DFT results

We ran DFT-LDA on Cs₂TcBr₆(111) (Fm3̄m) (12.1 Å slab) and found that its N(E) within ~0.2 eV of EF is 1.541 states/eV per atom.

When Ni₇As₂Te(100) (I4/mmm) (7.6 Å slab) is calculated with BEEF-vdW, the N(E) within ~0.2 eV of EF is 0.768 states/eV per atom.